{"formula": "Cd₃Hg₃SSe₅", "sg": "P3m1, #156", "case": "Te_{Se} (site 3 of 5), substitution level 1/15", "xc": "PBEsol", "substitutional energy [eV]": 0.46}
{"formula": "hexagonal GaS", "case": "sheet, number of layers: 1", "xc": "LDA", "electron effective mass [m_0]": 0.54}
{"formula": "MoO₃-II", "sg": "P2₁/m, #11", "case": "sheet, 3-layer slab", "measured": "MoO3 (Pnma): ionisation energy = 9.5 eV", "xc": "PBE0@PBE", "ionization potential (IP) [eV]": 9.96}
{"formula": "WSe₂", "case": "Bi_{Se} in a sheet, biaxially strained in plane by +1%, doped at 1 in 24", "xc": "PBE", "a-axis lattice constant [Å]": 3.355, "vertical height h between the lowest and highest atoms [Å]": 3.820, "mean distance between the dopant and its 3 nearest neighbours [Å]": 2.883, "per-atom area change ΔA/A_0 [%]": 0.000}
{"formula": "β-Ag₂Te", "sg": "P2₁/c, #14", "case": "(010) slab, 8.8 Å slab", "xc": "r2SCAN", "electron affinity χ [eV]": 4.75}
{"formula": "ordered W₀.₅Mo₀.₅Se₁.₅Te₀.₅", "sg": "P3m1, #156", "case": "In_{W}, substitution level 1/4", "xc": "PBE+D3(BJ)", "remark": "doubtful", "total spin magnetic moment of the cell [Bohr magnetons]": 0.358, "maximum spin magnetic moment on a single atom [Bohr magnetons]": 0.050}
{"formula": "chalcopyrite AgAlTe₂", "case": "(110) slab, 8.8 Å slab", "xc": "LDA", "mean nearest-neighbour (NN) spacing [Å]": 2.597, "separation of the film's two opposite outermost atomic planes [Å]": 7.656, "closest atom–atom distance [Å]": 2.508}
{"formula": "ordered Al₀.₅Ga₀.₅Sb", "sg": "P4̄m2, #115", "xc": "PBEsol", "polycrystalline shear modulus in the Voigt-Reuss-Hill approximation [GPa]": 29.97, "aggregate Young's modulus Y (VRH) [GPa]": 75.69, "ΔE_mix vs. F4̄3m GaSb and F4̄3m AlSb [meV atom⁻¹]": 4.151, "polycrystalline Poisson's ratio ν (Hill average)": 0.263, "isotropic aggregate V_P [km/s]": 4.369, "polycrystalline transverse sound velocity [km/s]": 2.479}
{"formula": "NbV", "sg": "Cmmm, #65", "case": "(010) slab, 9.3 Å slab", "xc": "PBEsol", "computed E_g [eV]": 0.00}
{"formula": "RhCuAl₄", "sg": "I422, #97", "case": "(100) slab, 9.1 Å slab", "xc": "PBE", "mean nearest-neighbour (NN) spacing [Å]": 2.495, "separation of the film's two opposite outermost atomic planes [Å]": 7.719, "closest atom–atom distance [Å]": 2.453}
{"formula": "A15 Mo₃Ge", "case": "Ga_{Ge}, Ga doping level: 25%", "xc": "LDA", "density of states within about 0.4 eV of the Fermi energy [states/eV per atom]": 0.504}
{"formula": "chalcopyrite ZnSnSb₂", "case": "(110) slab, 8.9 Å slab", "xc": "optB88-vdW", "remark": "doubtful: it includes the strain energy of another functional's geometry", "surface formation energy [J/m^2]": 0.59}
{"formula": "IrSbTe", "sg": "Pca2₁, #29", "xc": "MACE-MPA-0 (machine-learned potential)", "mean atomic volume [Å^3/atom]": 22.6}
{"formula": "ordered Sb₂Se₁.₅S₁.₅", "sg": "Cm, #8", "xc": "r2SCAN+rVV10", "remark": "doubtful: it includes the strain energy of another functional's geometry", "ΔE_mix vs. R3̄m Sb₂S₃ and R3̄m Sb₂Se₃ [meV atom⁻¹]": 4.823}
{"formula": "Co₅Cu", "sg": "Cm, #8", "xc": "rSCAN", "remark": "doubtful: it includes the strain energy of another functional's geometry", "formation energy per atom [eV/atom]": 0.07}
{"formula": "AlBCO", "sg": "P3m1", "xc": "rev-vdW-DF2", "a-axis lattice constant [Å]": 2.841, "lattice constant c [Å]": 5.629, "density [g cm⁻³]": 2.777, "mean nearest-neighbour (NN) spacing [Å]": 1.711, "mean layer spacing [Å]": 5.629}